1. Si(NH2)2(OH)-NH2 + H3O⁺ acid hydrolysis reaction in water (Si–N cleavage, silicon nitride cluster model), 1 M etchant, 3 more waters treated explicitly, associative channel: r2SCAN-D4/SMD//B3LYP-D4 (remark: this method missed its lab check; a structure keeps a stray imaginary mode) Gibbs energy of the first intermediate relative to the separated reactants (adduct, 25 °C) -30.5 kJ/mol